DFT results

* MgMoN2 in P63/mmc: HSE06 with spin–orbit coupling Seebeck coefficient at zero doping and 900 K with 1/τ(E) ∝ DOS(E) 593 uV/K
* Mn3 O14 Sb3 Y2 in C2/m, monoclinic: HSE06 electronic contribution to the dielectric constant 4.03, refractive index n 2.01, birefringence δ 0.061, normal-incidence reflectance below the band gap 0.112, electronic polarizability 31.7 Å³ per formula unit
* Cl3 Mo1 O1 in P2$_1$/c, monoclinic: r2SCAN+U+rVV10 root-mean-square displacement of molybdenum atoms along a at 298 K 0.148 angstrom, rms displacement of Mo along the b axis at 298 K 0.139 angstrom, 298 K rms displacement ⟨u_c²⟩^(1/2) of molybdenum atoms 0.125 angstrom, root-mean-square displacement of oxygen atoms along a at 298 K 0.177 angstrom, rms displacement of O along the b axis at 298 K 0.181 angstrom, 298 K rms displacement ⟨u_c²⟩^(1/2) of oxygen atoms 0.188 angstrom
* O4 Pd1 Se1 in C2/c, monoclinic, at 300 K: r2SCAN lattice thermal conductivity (κ$_l$) along [100] 6.8 W/m·K, b-direction phonon thermal conductivity k$_{ph}$ 2.0 W/m·K, lattice thermal conductivity κ$_l$ in the c direction 6.5 W/m·K
* Ag1 Cu5 F12 in P-1, triclinic: HSE06 electronic contribution to the dielectric constant 2.68, refractive index n 1.64, birefringence δ 0.166, normal-incidence reflectance below the band gap 0.058, electronic polarizability 18.6 Å³ per formula unit
* Ge1 La2 Mo1 O8 in I-4, tetragonal, conduction electrons: HSE06 with spin–orbit coupling (S²σ/τ)_max at room temperature 9.2 ×10¹⁰ W/(m K² s), (S²σ/τ)_max at T = 600 K 15 ×10¹⁰ W/(m K² s), (S²σ/τ)_max at T = 900 K 16 ×10¹⁰ W/(m K² s)
* Cl1 O4 Y3 in Cmcm, orthorhombic: r2SCAN Fröhlich coupling constant α for electrons 3.06, electron polaron stabilization energy 138 meV, conduction-band polaron mass 1.0 m₀, hole Fröhlich parameter α$_h$ 5.94, mean polar LO phonon energy 43 meV
* Be1 Br4 Tl2 in P2$_1$/m, monoclinic: r2SCAN+rVV10 rms vibrational amplitude of thallium along a single axis at T = 298 K 0.197 angstrom, rms vibrational amplitude of beryllium along a single axis at T = 298 K 0.156 angstrom, rms vibrational amplitude of bromine along a single axis at T = 298 K 0.173 angstrom
* Li2S in Pnma: r2SCAN rms vibrational amplitude of lithium along a single axis at T = 0 K 0.095 angstrom, rms vibrational amplitude of sulfur along a single axis at T = 0 K 0.056 angstrom
* Ca1 O3 Si1 in P2$_1$/m, monoclinic: r2SCAN maximum polar LO phonon wavenumber 1119 cm^-1
* RbBe2(BO3)F2 in R32: r2SCAN longitudinal e$_{max}$ 0.01 C/m², maximum longitudinal piezoelectric strain coefficient 0.2 pC/N, largest shear component of the piezoelectric strain tensor 1.3 pC/N, abs(d$_h$) 0.0 pC/N, maximum longitudinal piezoelectric voltage coefficient 3.7 mV m/N, highest thickness coupling coefficient k_t² 0.0 %
* Ga1 Ir1 La1 O6 in P-31c, trigonal, at 600 K: r2SCAN phonon thermal conductivity 2.0 W/m·K, k$_L$ (no isotope scattering) 2.0 W/m·K, polycrystalline lattice thermal conductivity (100 nm grain size) 1.8 W/m·K, phononic thermal diffusivity 0.69 mm²/s, volumetric heat capacity at constant volume 2.90 MJ/(m³ K), heat-capacity-weighted anharmonic phonon linewidth as a percentage of frequency 5.3
* Ga3AlN4 in Pm, at 300 K: r2SCAN phonon thermal conductivity 140 W/m·K, k$_L$ (no isotope scattering) 150 W/m·K, polycrystalline lattice thermal conductivity (100 nm grain size) 33 W/m·K, phononic thermal diffusivity 56 mm²/s, volumetric heat capacity at constant volume 2.52 MJ/(m³ K), heat-capacity-weighted anharmonic phonon linewidth as a percentage of frequency 0.30
* Ba1 O4 Te1 in P2$_1$/c, monoclinic: r2SCAN Fröhlich coupling constant α for electrons 3.02, electron polaron stabilization energy 140 meV, conduction-band polaron mass 1.1 m₀, hole Fröhlich parameter α$_h$ 5.93, mean polar LO phonon energy 44 meV
* Ba3 Li1 O6 Sb1 in R-3c, rhombohedral: r2SCAN (remark: without LO-TO splitting) highest-frequency Γ mode without LO–TO splitting 633 cm^-1
* BaZrWO6 in P-31c, at 300 K: r2SCAN cubic anharmonicity of the forces at classical thermal amplitudes as a percentage of the harmonic term 15, Γ$_{4ph}$ as a percentage of Γ$_{total}$ for heat-carrying phonons 10, percent of lattice heat conduction due to interband phonon tunneling 13
* As2 Ba2 Cd1 in Cmc2$_1$, orthorhombic: r2SCAN and r2SCAN+rVV10 (remark: signs depend on the cell's orientation) optical-phonon contribution to the Pockels tensor element r$_{13}$ 0.64 pm/V, optical-phonon contribution to the Pockels tensor element r$_{33}$ -1.79 pm/V, optical-phonon contribution to the Pockels tensor element r$_{51}$ 0.26 pm/V, optical-phonon contribution to the Pockels tensor element r$_{23}$ 0.58 pm/V, optical-phonon contribution to the Pockels tensor element r$_{42}$ -0.03 pm/V
* Na3GaS3 in P21/c: r2SCAN hole Fröhlich coupling constant 5.3, electron Fröhlich coupling constant 2.1
* Be1 Cd3 O4 in Pmn2$_1$, orthorhombic, conduction electrons: r2SCAN with spin–orbit coupling (remark: The undoped crystal's own electrons and holes change the coefficient by 10 μV/K or more up to 10¹⁸ per cm³ at 900 K, and the second set's often at heavier doping and lower temperature too. Those values hang on the gap, and on giving electrons and holes the same relaxation time. r2SCAN usually makes a gap too narrow. HSE06 gives these bands a gap of 1.84 eV) absolute Seebeck coefficient S(T = 600 K) at doping level N = 1e+18 cm⁻³ -379 uV/K, absolute Seebeck coefficient S(T = 600 K) at doping level N = 1e+19 cm⁻³ -193 uV/K, absolute Seebeck coefficient S(T = 600 K) at doping level N = 1e+20 cm⁻³ -66 uV/K
* Ag2 Mg1 Se4 Si1 in I-42m, tetragonal, conduction electrons: r2SCAN with spin–orbit coupling absolute Seebeck coefficient S(T = 600 K) at doping level N = 1e+18 cm⁻³ -362 uV/K, absolute Seebeck coefficient S(T = 600 K) at doping level N = 1e+19 cm⁻³ -178 uV/K, absolute Seebeck coefficient S(T = 600 K) at doping level N = 1e+20 cm⁻³ -57 uV/K
* O5 Se1 V1 in C2/c, monoclinic: HSE06 electronic contribution to the dielectric constant 4.55, refractive index n 2.13, birefringence δ 0.639, normal-incidence reflectance below the band gap 0.131, electronic polarizability 11.2 Å³ per formula unit
* monoclinic ZrO2 in P21/c: r2SCAN α$_a$ (300 K) 5.7 ppm/°C, thermal expansion coefficient along the b axis at room temperature 1.9 ppm/°C, lattice thermal expansion coefficient (1/c)(dc/dT) at room temperature 9.7 ppm/°C; vs observed: linear thermal expansion coefficient = 7.7 10⁻⁶/K (monoclinic, ceramic, mean up to the upper temperature), linear thermal expansion coefficient = 7.56 10⁻⁶/K (monoclinic)
* B1 Cs1 F4 in Pnma, orthorhombic: r2SCAN frequency of the most intense IR-active phonon 1018 cm^-1, IR intensity of the most intense mode 635 km/mol, total IR intensity 2034 km/mol, maximum polar LO phonon wavenumber 1154 cm^-1
* In1 La1 S3 in P2$_1$/m, monoclinic, at 600 K: r2SCAN+rVV10 frequency below which phonons contribute 50% of κ$_L$ in 100 nm grains 47 cm^-1, frequency below which phonons contribute 90% of κ$_L$ in 100 nm grains 138 cm^-1